Simulation summary

Crystal & Case & Functional & Remark & Isotropic ²⁵Mg hyperfine coupling a [MHz] & Axial ²⁵Mg hyperfine coupling b (A∥ = a + 2b) [MHz] \\
\hline
MgO & gallium dopant on a magnesium site next to a vacant magnesium site, charge 0, spin 1/2, about Cs symmetry, nucleus: Mg with 6 O at 2.01 to 2.23 Å, 2.23 Å from the atom with the most spin & r²SCAN on HSE06 geometries & HSE06, which gave the structure, may spread the hole too far; the isotropic part lacks core polarization & 4.30 & -0.61 \\